Simulation summary

tetragonal strontium titanate (I4/mcm), $\mathrm{Pt_{Ti}}$, charge +1, spin 1/2, about C1 symmetry, nucleus: O with 2 Ti at 1.88 to 2.04 Å and 2 Sr at 2.66 to 2.68 Å, 4.24 Å from the atom with the most spin
functional: PBEsol on HSE06 geometries
remark: some of the distortion may be the host's own
isotropic ¹⁷O hyperfine coupling a: -1.71 MHz
axial ¹⁷O hyperfine coupling b (A∥ = a + 2b): -4.61 MHz
quadrupole coupling eQVzz/h of ¹⁷O: -0.79 MHz
net spin on the atom (in its Voronoi cell): 0.030 electrons